Simulation summary

* alpha-Si3N4, Ta interstitial defect: DD-RSH-CAM distance between Ta and its nearest neighbor N in the +4 charge state 2.20 Å, distance between Ta and its nearest neighbor N in the +3 charge state 2.32 Å, distance between Ta and its nearest neighbor N in the +2 charge state 2.32 Å, distance between Ta and its nearest neighbor N in the +1 charge state 2.36 Å, distance between Ta and its nearest neighbor N in the -1 charge state 2.34 Å, distance between Ta and its nearest neighbor N in the -2 charge state 2.17 Å